Calculated properties

an isolated B adatom on Zn(0001) was studied in transition-state theory on PBEsol (remark: the same calculation in r2SCAN+rVV10 missed its lab check on barriers; the adatom is metastable, as it's lower once it enters or rearranges the surface; the adatom is partly embedded, or the surface buckles under it; the prefactor is assumed, and may be tenfold off), where its rate per path of hopping in the easiest direction (25 °C) equals 1.5e+07 s⁻¹, its rate per path of hopping in the easiest direction (100 °C) equals 2.6e+08 s⁻¹, its rate per path of hopping in the easiest direction (250 °C) equals 6.9e+09 s⁻¹ and its rate per path of hopping in the easiest direction (400 °C) equals 4.6e+10 s⁻¹.
Within transition-state theory on r²SCAN+rVV10, a single W adatom on Al(111) with W in a quarter of its top layer (remark: not checked against measurements; the adatom is partly embedded, or the surface buckles under it; the added element's arrangement is assumed; the prefactor is assumed, and may be tenfold off) is found to have a rate per path of hopping in the easiest direction (25 °C) of 1.1e-23 s⁻¹, a rate per path of hopping in the easiest direction (100 °C) of 2.1e-16 s⁻¹, a rate per path of hopping in the easiest direction (250 °C) of 4.6e-08 s⁻¹ and a rate per path of hopping in the easiest direction (400 °C) of 0.0021 s⁻¹.